Computed values

r2SCAN gives the (0001) surface of CsAc2Ag5Au intermetallic (P-6m2) a work function of 1.36 eV. HSE06, with the vacuum from r²SCAN+rVV10 gives the (011) surface of InSbO4 (P21212) an ionisation energy by HSE06 of 8.73 eV and an electron affinity by HSE06 at the most stable face of 6.29 eV. r²SCAN gives Rh on 1-plane MgS on InP(110) an electron barrier of 0.668 eV. HSE06 predicts that BiIO6 (P312) has a calculated least direct gap of 2.84 eV. rev-vdW-DF2 predicts that AlTeI (Pmmn) has a density of 4.39 g/cm³ and an energy above competing phases of 130 meV/atom. r2SCAN predicts that NaVO2(OH)2 (Fdd2) has a calculated least direct gap of 3.89 eV. LDA predicts that AlIn3As4 on AlIn3As4 at +0.25% strain, cation first, with Ge–Ge pairs (remark: positive if it keeps its carrier in the second material) has a valence band offset of 0.326 eV and a conduction band offset of -0.326 eV. HSE06 predicts that Mg3BN3 (P4/mmm) has a calculated least direct gap of 1.50 eV.